Computed values

diamond cubic silicon in Fd-3m, cubic, (3 1 1) face, hydrogen-terminated film, 13.1 Å thick
functional: HISS
computed smallest direct gap: 2.273 eV
measured: bulk Si (Fd-3m): smallest direct gap = 3.4 eV (298 K, at Γ)

HgZnSSe in Pm, monoclinic
functional: DFT-HSE06
computed smallest direct gap: 0.982 eV

wurtzite-derived Mg2SbN3 in Cmc21, (100) surface, 5.1 Å film
functional: HSE12
computed smallest direct gap: 2.800 eV

Li5CuO4 in P-1, (100) surface, 6.6 Å film
functional: DFT-HSE06
computed smallest direct gap: 3.017 eV

Sc2InN3 in C2/c, monoclinic, (0 1 0) face, 14.4 Å thick layer
functional: HISS
computed smallest direct gap: 1.862 eV

In3BAs2Sb2 in Cm, monoclinic, (0 1 0) face, 8.4 Å thick layer
functional: DFT-HSE06
computed smallest direct gap: 1.497 eV

Rb2CaSn2Se4 in C2/m, monoclinic
functional: BEEF-vdW
computed smallest direct gap: 0.924 eV

CsAg3Se2 in C2/m, (100) surface, 7.6 Å film
functional: DFT-r2SCAN
computed smallest direct gap: 0.912 eV

In4GaP5 in I-4, tetragonal, (1 0 0) face, 18.3 Å thick layer
functional: DFT-r2SCAN
computed smallest direct gap: 1.350 eV
measured: bulk Ga0.2In0.8P (alloy, F-43m): band gap = 1.54 eV (single crystal, 300 K, direct, absorption)

Zr3S2Se3Te in Cm, sheet, 2 layers
functional: HSE06+D3
computed smallest direct gap: 0.700 eV

KRhSe2 in P-3m1, trigonal, (10-10) face, 13.2 Å thick layer
functional: HISS+SOC
computed smallest direct gap: 1.863 eV

LiBi3O4At2 in Amm2, orthorhombic, (1 1 0) face, 4.0 Å thick layer
functional: DFT-HSE06
computed smallest direct gap: 2.886 eV

Ba2Cu2HfS5 in C2/m, (010) surface, 7.8 Å film
functional: HISS
computed smallest direct gap: 2.640 eV

SrO2 (strontium peroxide), slab cut parallel to the (100) plane, with a thickness of about 10 Å
functional: HISS
computed smallest direct gap: 4.844 eV

LaBrI2 in P21/m, monoclinic, (0 0 1) face, 7.5 Å thick layer
functional: GW (G₀W₀@r²SCAN)
computed smallest direct gap: 5.685 eV

Ag2HgGeSSe3 in Cm, monoclinic, (0 1 0) face, 4.1 Å thick layer
functional: DFT-PBEsol
computed smallest direct gap: 1.806 eV

K3LaBr6 in R-3, rhombohedral
functional: DFT-HSE06
computed smallest direct gap: 5.859 eV

GaAlNAs in Pmn21, orthorhombic, (1 0 0) face, 6.9 Å thick layer
functional: DFT-PBEsol
computed smallest direct gap: 1.503 eV

CeTi2O6 in P-31m, trigonal, (11-20) face, 7.6 Å thick layer
functional: DFT-HSE06
computed smallest direct gap: 3.477 eV
measured: bulk CeTi2O6 (C2/m): band gap = 2.7 eV

InCdBr3 in Pnma, (001) surface, 15.1 Å film
functional: N12
computed smallest direct gap: 2.288 eV

CuPS in Pnma, orthorhombic, (0 1 0) face, 5.3 Å thick layer
functional: DFT-HSE06
computed smallest direct gap: 2.114 eV

InGa2As2Sb in Cm, (010) surface, 8.4 Å film
functional: DFT-HSE06
computed smallest direct gap: 1.630 eV

Cd2Zn3S2Te3 in R3m, rhombohedral, (11-20) face, 8.4 Å thick layer
functional: DFT-PBEsol
computed smallest direct gap: 1.572 eV

Sb3AsS6 in P21/m, sheet, 1 layer
functional: r²SCAN+D3(BJ)
computed smallest direct gap: 1.156 eV

Pb4CdTe5, slab cut parallel to the (100) plane, ~8 Å thick ({322} of the parent cubic lattice), outermost Te replaced by S
functional: DFT-HSE06
computed smallest direct gap: 1.016 eV

LiAg3Cl4 in I-42m, tetragonal, (1 0 0) face, 14.5 Å thick layer
functional: HISS+SOC
computed smallest direct gap: 3.932 eV

Cd3Hg2S4Se in I-4m2, tetragonal, (1 0 0) face, 4.2 Å thick layer
functional: DFT-HSE06
computed smallest direct gap: 2.288 eV

Ge3Si in I-42d, (110) surface, 7.9 Å film, hydrogen-capped
functional: HISS
computed smallest direct gap: 2.099 eV

CsKPdH4 in I-4m2, tetragonal, (1 0 0) face, 6.1 Å thick layer
functional: DFT-PBEsol
computed smallest direct gap: 3.040 eV

Sr4O3F2 in C2/m
functional: DFT-HSE06
computed smallest direct gap: 4.782 eV

In2GaP2Sb in Cm, monoclinic, (0 1 0) face, 4.2 Å thick layer
functional: DFT-HSE06
computed smallest direct gap: 2.244 eV

KBr3 (potassium tribromide) in P-1, triclinic
functional: optB86b-vdW
computed smallest direct gap: 1.576 eV